DFT results

At the HSE06 hybrid DFT level, the Ge 3d5/2 core level of Ge(SeO₃)₂ (P2₁/c) shows a binding energy from the valence band top of 28.48 eV.

At the r2SCAN meta-GGA level, ordered Hg₀.₅Cd₀.₂₅Zn₀.₂₅S (I4̄2m) (remark: without LO-TO splitting) shows a highest zone-center phonon of 296 cm⁻¹.

According to r2SCAN+SOC, holes in Hf2ZrNiPd3As4 (Pm) (remark: The undoped crystal's own electrons and holes change the coefficient by 10 μV/K or more up to 10²⁰ per cm³ at 300 K, up to 10²¹ at 600 K and up to 10²¹ at 900 K, and the second set's often at heavier doping and lower temperature too. Those values, of which some even have their sign reversed, hang on the overlap, and on giving electrons and holes the same relaxation time. r2SCAN can close a real gap. HSE06 gives these bands no gap) has a Seebeck coefficient at 900 K (doping 1e+18 per cm³) of -4 μV/K, a Seebeck coefficient at 900 K (doping 1e+19 per cm³) of -3 μV/K, a Seebeck coefficient at 900 K (doping 1e+20 per cm³) of 2 μV/K and a Seebeck coefficient at 900 K (doping 1e+21 per cm³) of 32 μV/K.

According to HSE06+SOC, skutterudite iridium triphosphide has a undoped conductivity over relaxation time (600 K) of 0.0045 ×10¹⁸ per Ω m s and a undoped conductivity over relaxation time (900 K) of 0.097 ×10¹⁸ per Ω m s.